Simulation summary

DFT-r2SCAN run on Bi2PdIrO8 in P2/m, #10 finished: magnetic moment = 0.00 μB/atom
r2SCAN+U run on Rb4LiNp3O12 in I4/mmm, #139 finished: magnetic moment = 0.00 μB/atom
DFT-r2SCAN run on FeCo3Si4 in R3, #146 finished: magnetic moment = 0.00 μB/atom
r2SCAN+U run on RbPb2NpBr8 in P2/m finished: magnetic moment = 0.33 μB/atom
DFT-r2SCAN run on Cs3Na2ScF9 in P-3m1, #164 finished: magnetic moment = 0.07 μB/atom
r2SCAN+rVV10 run on Ba4PdAu in C2/c, #15 finished: magnetic moment = 0.07 μB/atom
DFT-r2SCAN run on MnGeO in Pmn21, #31 finished: magnetic moment = 1.32 μB/atom
r2SCAN+U+rVV10 run on KMoH2Cl8 in P-1, #2 finished: magnetic moment = 0.08 μB/atom
DFT-r2SCAN run on Sc5ZrCo6 in Cmmm, #65 finished: magnetic moment = 0.17 μB/atom
DFT-r2SCAN run on Ni5Cu7 in C2/m, #12 finished: magnetic moment = 0.00 μB/atom
DFT-r2SCAN run on PtAuF6 in P-1, #2 finished: magnetic moment = 0.12 μB/atom
DFT-r2SCAN run on Np2O2Se in P-3m1 finished: magnetic moment = 0.00 μB/atom